| formula | case | theory | remark | result |
|---|---|---|---|---|
| bare Ru(0001) | Cl atom (in Cl3OW; bonded to W) of reacted WOCl4 (split into Cl3OW (on Ru) and Cl (on Ru)), coverage 0.99 per nm² | RPBE ΔSCF on r²SCAN+rVV10 geometries | not checked against measurements; other products may be lower | Cl 2p3/2 CLS vs. W-bonded Cl in gas-phase WOCl4 (WF of the adsorbate-free surface added) -2.52 eV |
| α-cristobalite SiO2(101) with 4.9 single silanols per nm² | Cl atom (in C3H7ClSi; bonded to Si; accepting an H bond from O) of the adsorbed product of the step O-Si(nPr)Cl2* + H → O-Si(nPr)Cl* + HCl (earlier: Si(nPr)Cl3 binds at O-H and loses Cl as HCl), coverage 0.61 per nm² | HSE06 ΔSCF on r²SCAN+rVV10 geometries | not checked against measurements; the product may have lower forms | core-level Cl 2p3/2 binding-energy shift (relative to Cl bonded to Si in gaseous Si(nPr)Cl3) -0.71 eV |